DFT results

Q: What does r2SCAN give for CoPd4Ni2Fe (space group P4mm)?
A: The density of states within about 0.2 eV of the Fermi level is 0.959 states/eV per atom, the spin polarisation near the Fermi level is -71.16 % and the largest spin moment on one atom is 3.266 μB.